crystal & case & functional & remark & C 1s BE (vs. E$_{vac}$ of the adsorbate-free surface, one-point calibration to experiment) [eV] \\
\hline
α-cristobalite SiO2(101) with 4.9 single silanols per nm² & C atom (in C8H17N2Ni; bonded to 3 H and C; 3.1 Å above the adsorbate-free surface's top heavy atom; one of 4 alike) of the adsorbed product of the step O-H* + Ni(iPr-amd)2 → O-Ni(iPr-amd)* + HiPr-amd (iPr-amd = N,N'-diisopropylacetamidinato), coverage 0.61 per nm² & PBEsol ΔSCF on r2SCAN+rVV10 geometries & its lab check passed, but had no case like this; the product may have lower forms & 290.71 \\
amorphous HfO$_2$ with a surface OH density of 6.7 nm⁻² & C atom (in C6H16HfN2; bonded to 3 H and C; one of 2 alike) of the adsorbed product of the step O-H* + O-Hf(NEtMe)3* → (O)2Hf(NEtMe)2* + HNEtMe (earlier: Hf(NEtMe)4 binds at O-H and loses NEtMe as HNEtMe), areal coverage of 0.84 per square nanometer & r2SCAN ΔSCF on r2SCAN+rVV10 geometries & its lab check passed, but had no case like this; one small patch, and a learned potential made the glass; the product may have lower forms & 289.27 \\
pristine β-Si$_3$N$_4$(0001) & C atom (in C5MoO5; bonded to O and Mo, and to N of the surface; C-O 1.27 Å, C-Mo 2.06 Å, C-surface N 1.44 Å) of reacted Mo(CO)6 (split into C5MoO5 (on N and Si) and CO (on N and Si)), areal coverage of 0.67 per square nanometer & r2SCAN ΔSCF on r2SCAN+rVV10 geometries & its lab check passed, but had no case like this; the surface is metastable, as it has a lower form; other products may be lower; less sure, as electrons probably drifted into a level that the hole pulls down & 292.66 \\